First-principles data

* diamond cubic Si, hydrogen interstitial defect, most stable geometry for each charge state: HSE06 change in formation energy at a hydrostatic volume change of -1.5% (charge -1, Fermi level at the valence band top) 1 meV, change in formation energy at a hydrostatic volume change of +1.5% (charge -1, Fermi level at the valence band top) -3 meV, change in formation energy at -2% biaxial strain in the (001) plane in the most favourable orientation (charge -1, Fermi level at the valence band top) -104 meV, change in formation energy at +2% biaxial strain in the (001) plane in the most favourable orientation (charge -1, Fermi level at the valence band top) -185 meV, change in formation energy at -1% strain under uniaxial stress along [110] in the most favourable orientation (charge -1, Fermi level at the valence band top) -83 meV, change in formation energy at +1% strain under uniaxial stress along [110] in the most favourable orientation (charge -1, Fermi level at the valence band top) -50 meV
* the gas-phase reaction P(CF3)3 → P(CF3)2 + CF3: a collision-limit estimate on CCSD(T)//PBE0-D3(BJ) (remark: not checked against measurements) log10 of an upper bound on the high-pressure rate constant in s⁻¹ (200 °C) -11.3, log10 of an upper bound on the high-pressure rate constant in s⁻¹ (300 °C) -5.8, log10 of an upper bound on the high-pressure rate constant in s⁻¹ (400 °C) -2.0
* the reaction CH3C(C)CC(CH2)CH2* + O* → CH3C(C)CC(CH)CH2* + OH* on Ru(10-15): rev-vdW-DF2 (remark: not checked against measurements) reaction energy (each species adsorbed separately) 0.31 eV
* amorphous HfO2 with 6.7 OH per nm², reaction [C2H3O2]* + Hf(OtBu)4 → OtBu* + [C2H3O2]Hf(OtBu)3* (Hf(OtBu)4 = tetrakis(tert-butoxo)hafnium) at a full inhibitor layer of acetic acid (bound by AcOH + OH* → C2H3O2* + H2O; 6.7 per nm²), 1.19 nm² cell, gas at 10 Pa: transition-state theory on r²SCAN+rVV10 (remark: not checked against measurements; crowded by its periodic images; from a constrained structure, not a true saddle; one patch of a glass that a learned potential made; other bonds change too; with estimated vibrations) Arrhenius activation energy of the reaction from the adsorbed state (250 °C) 2.16 eV, log10 of the prefactor of the reaction from the adsorbed state in s⁻¹ (250 °C) 13.1, log10 of the rate constant of the reaction from the adsorbed state in s⁻¹ (250 °C) -7.7, log10 of the forward rate per site in s⁻¹, ignoring the reverse reaction (250 °C) -16.5
* rutile GeO$_2$ [#136], fluorine substituting for oxygen, best-case growth conditions for incorporation, μ_F = -3.29 eV and μ_O = -2.73 eV with the elemental standard states as zero: r²SCAN with HSE06 band edges + a hydrogenic model with r²SCAN's band mass (remark: not checked against measurements) formation energy with Fermi level at valence band top (charge 0) 1.50 eV
* amorphous SiO2 on monolayer MoS2, O atom (bonded to 2 Si at 1.62 to 1.63 Å with an angle of 133°; 7.9 Å into the amorphous SiO2 from the interface) in a stack: HSE06 ΔSCF on HSE06+D3(BJ) geometries (remark: atoms' shifts narrowly missed their lab check; one small model of the interface) core-level O 1s binding-energy shift (relative to the mean line inside the amorphous SiO2) -0.01 eV
* intermediate in the aqueous cleavage of the B-O bond of [B(OH)3-OSiH3]⁻ (a cluster model of borosilicate glass) by F⁻, 3 further explicit waters, etchant at 1 mol/L, dissociative path; at this point: with the bond broken and nothing in its place: B3LYP-D4/C-PCM (remark: continuum solvation is poor at so high a charge) B-O distance (bond to the leaving group) 3.471 Å
* pristine (111) facet of Au, ordered monolayer of the thiol C18H38S (R-SH → RS* + ½ H2, R = octadecyl), areal density 5.49 nm⁻², 2-molecule supercell: rev-vdW-DF2 (remark: not checked against measurements; without the herringbone reconstruction) work function of the uncoated surface 5.48 eV
* the aqueous cleavage of the Ge-F bond of [GeF5-F]²⁻ by acid hydrolysis with H3O⁺, 3 further explicit waters, etchant at 1 mol/L, dissociative path: ωB97M-V/C-PCM//B3LYP-D4 (remark: this method missed its lab check) Gibbs energy barrier at 25 °C (largest rise from the reactants or any minimum reached first) 53.3 kJ/mol, log10 of the Eyring rate per bond in s⁻¹ (25 °C, 1 mol/L of etchant) 3.4
* V_O–H complex near the a-SiO$_2$/a-InGaZnO$_4$ interface, model 2, 3.4 Å into the a-InGaZnO$_4$ from interface 2: HSE06 (remark: one site in one model; a metastable level; the glass itself may hold the carrier; the passivant doesn't stay bonded at the defect; includes a wider rearrangement of the stack; its depth differs with its charge; this method missed its lab check) transition level above valence band of amorphous InGaZnO4 (+3/+2) 2.55 eV
* Li2AgAl [F-43m]: LAK (remark: not checked against measurements) Fermi surface area summed over both spins 34.5 Å⁻², mean Fermi velocity 11.2 ×10⁵ m/s, density of states at the Fermi level 0.303 states/(eV atom)
* Ir [Fm-3m], in tension along [221], other stresses relaxed: r2SCAN stiffness of the softest long-wavelength acoustic wave (at 5% tensile strain) 130.7 GPa
* isolated neutral Cr–As diatomic system, head-on impact, CM-frame energies, lowest electronic state obtained: scalar-relativistic LDA (remark: not checked against measurements) distance of closest approach (at 1000 eV) 0.540 Å, distance of closest approach (at 3000 eV) 0.3806 Å
* Ni(CH$_2$CHCH$_2$)$_2$* on Si-terminated NiSi$_2$(111): optB88-vdW//rev-vdW-DF2 (remark: the same calculation in rev-vdW-DF2 missed its lab check) adsorption energy (negative if bound) -2.99 eV, formation energy (against Ni(s), CH4(g) and H2(g)) 4.28 eV
* conversion of aqueous [TiOCl$_2$(OH)$_2$]²⁻ to [TiOCl$_3$(OH)]²⁻ and H$_2$O by H⁺ and Cl⁻ ions: LC-ωPBE-D3(BJ)/SMD//B3LYP-D4 with no outer waters and a literature proton hydration energy (remark: not checked against measurements, and ωB97M-V/SMD's mean absolute error on binding constants is 8.1 log units) log10 of the equilibrium constant at 25 °C 12.0
* CoO⁻ + Br dissociation channel of electron attachment to an isolated CoOBr molecule: B2GP-PLYP-D3(BJ)//ωB97X-D3(BJ) (remark: not checked against measurements; a ground state's spin is unsure) thermochemical threshold energy at 0 K 2.21 eV